Computed values

* Ni2GaSb in Pmn21: PBE DOS within ~0.2 eV of EF 0.314 states/eV per atom